First-principles data

1. Sn4PSe3 (space group I4/mmm), (100) surface, 11.6 Å film: r²SCAN surface energy γ 0.19 J/m²
2. Al2 As4 In3 Sb1 (space group Imm2, no. 44), (010) facet, 6.4 Å film: PBEsol surface energy γ 0.65 J/m²
3. Ag1 Al3 Ni1 Pt1 (space group P3m1, no. 156), (11-20) facet, 7.2 Å film: PBEsol surface energy γ 1.37 J/m²
4. AcHO2 (space group P21/m), (010) surface, 12.2 Å film: HSE06 surface energy γ 0.69 J/m²
5. Mg3 Rh4 W1 (space group I4/mmm, no. 139), (100) facet, 8.7 Å film: PBEsol surface energy γ 1.93 J/m²
6. Al2 Ca1 Zn4 (space group I4/mmm, no. 139), (101) facet, 4.1 Å film: r²SCAN surface energy γ 0.98 J/m²
7. ordered Ta0.5Nb0.5N (space group P-6m2, no. 187), (11-20) facet, 8.8 Å film: PBEsol surface energy γ 3.35 J/m²
8. NiAs-type cobalt(II) sulfide (space group P63/mmc, no. 194), (10-10) facet, 14.3 Å film: MS-PBEl (remark: doubtful: it includes the strain energy of another functional's geometry) surface energy γ 0.57 J/m²